- V4WCr3N4 [Amm2, #38]: TASK DOS near EF (about ±0.4 eV) 0.473 states/eV per atom